DFT results

1. CH3C(CH3)NCHCH adsorbed on Si-terminated NiSi2(111): rev-vdW-DF2 shortest interfacial C–Si bond, adsorbate C to surface Si 1.87 angstrom, shortest interfacial N–Si bond, adsorbate N to surface Si 1.88 angstrom, shortest interfacial N–Ni bond, adsorbate N to surface Ni 2.08 angstrom, maximum C-C bond length within the adsorbate 1.53 angstrom, d_max(C-N) within the adsorbate 1.55 angstrom
2. CH3CCH adsorbed on Ru/Si-terminated CsCl-type RuSi(110): rev-vdW-DF2 shortest interfacial C–Si bond, adsorbate C to surface Si 1.89 angstrom, shortest interfacial C–Ru bond, adsorbate C to surface Ru 2.07 angstrom, r(C–H) within the adsorbate 1.10 angstrom, maximum C-C bond length within the adsorbate 1.50 angstrom
3. CH3NCH adsorbed on the silicon-terminated (021) face of the C49 polymorph of TiSi2 (a axis shortest, b axis longest): rev-vdW-DF2 shortest interfacial C–Si bond, adsorbate C to surface Si 1.87 angstrom, shortest interfacial N–Ti bond, adsorbate N to surface Ti 2.19 angstrom, d_max(C-H) within the adsorbate 1.11 angstrom, d_max(C-N) within the adsorbate 1.46 angstrom
4. Cp adsorbed on Si-terminated MnP-type RhSi(011) (axes b < a < c): rev-vdW-DF2 shortest interfacial C–Si bond, adsorbate C to surface Si 2.00 angstrom, maximum C-C bond length within the adsorbate 1.49 angstrom
5. C2H2 on clean CoSi2(111) with a Si-Co-Si trilayer termination, coverage 0.91 per nm², intact: RPBE closest bonding distance of adsorbate C to surface Si 1.89 angstrom
6. HCO* on Si-terminated TaSi2(10-12): rev-vdW-DF2 shortest interfacial C–Si bond, adsorbate C to surface Si 1.92 angstrom, shortest interfacial C–Ta bond, adsorbate C to surface Ta 2.30 angstrom, shortest interfacial O–Si bond, adsorbate O to surface Si 1.78 angstrom, shortest interfacial O–Ta bond, adsorbate O to surface Ta 2.25 angstrom, r(C–H) within the adsorbate 1.10 angstrom, r(C–O) within the adsorbate 1.52 angstrom
7. CNH2* on Si-terminated NbSi2(10-12): rev-vdW-DF2 (remark: the surface itself rearranges) shortest interfacial C–Si bond, adsorbate C to surface Si 1.83 angstrom, shortest interfacial C–Nb bond, adsorbate C to surface Nb 2.19 angstrom, shortest interfacial N–Nb bond, adsorbate N to surface Nb 2.36 angstrom, r(C–N) within the adsorbate 1.40 angstrom, r(N–H) within the adsorbate 1.02 angstrom
8. CH3N(CH3)CH2CH2NCH2 on the mixed nickel/silicon-terminated NiSi (111) surface: rev-vdW-DF2 shortest interfacial C–Si bond, adsorbate C to surface Si 1.94 angstrom, shortest interfacial N–Si bond, adsorbate N to surface Si 1.76 angstrom, d_max(C-N) within the adsorbate 1.51 angstrom, d(C–C) in the adsorbate 1.54 angstrom
9. CH adsorbed on Co/Si-terminated CoSi(100): rev-vdW-DF2 shortest interfacial C–Si bond, adsorbate C to surface Si 1.82 angstrom, shortest interfacial C–Co bond, adsorbate C to surface Co 2.14 angstrom, r(C–H) within the adsorbate 1.09 angstrom
10. CH3C(CH)CH3* on the Si-terminated hexagonal MoSi2(10-11) surface: rev-vdW-DF2 shortest interfacial C–Si bond, adsorbate C to surface Si 1.89 angstrom, shortest interfacial C–Mo bond, adsorbate C to surface Mo 2.46 angstrom, maximum C-C bond length within the adsorbate 1.51 angstrom
11. CH3C(CH2)(CH3)N adsorbed on Si-terminated Mo3Si(110): rev-vdW-DF2 shortest interfacial C–Si bond, adsorbate C to surface Si 1.94 angstrom, shortest interfacial N–Si bond, adsorbate N to surface Si 1.80 angstrom, shortest interfacial N–Mo bond, adsorbate N to surface Mo 2.13 angstrom, maximum C-C bond length within the adsorbate 1.56 angstrom, r(C–N) within the adsorbate 1.50 angstrom
12. Si-terminated TiSi(210) (lattice constants b < c < a) with adsorbed CH2CHCHC: rev-vdW-DF2 shortest interfacial C–Si bond, adsorbate C to surface Si 1.91 angstrom, shortest interfacial C–Ti bond, adsorbate C to surface Ti 2.07 angstrom, maximum C-C bond length within the adsorbate 1.45 angstrom, d_max(C-H) within the adsorbate 1.10 angstrom